Computed values

According to revTPSS, PtPdNi2Ge4 in Pm has a theoretical band-gap energy of 0.0 eV.
According to DFT-PBE, ordered LaW0.5Mo0.5N3 in Pmm2 (at 5 GPa) has a theoretical band-gap energy of 0.0 eV.
At the PBE0 level, 2H-copper scandium oxide shows a theoretical band-gap energy of 4.5 eV. Experimentally, CuScO2 (phase not stated) has an optical gap of 3.3 eV.
According to DFT-r2SCAN, YSc4N5 in R-3m has a theoretical band-gap energy of 0.3 eV.
According to vdW-DF2, BaSrHfPbO6 in Pmm2 (on the lattice of BaSrHfTiO6) has a theoretical band-gap energy of 1.8 eV.
According to HSE06@PBE, InGa5Se6 in Cm has a theoretical band-gap energy of 1.5 eV.
According to DFT-PBEsol, ScInO2Se in P2/m has a theoretical band-gap energy of 0.0 eV.
According to DFT-PBEsol, Sc3InN4 in R-3m (-1.5% uniaxial strain along [0001]) has a theoretical band-gap energy of 0.6 eV.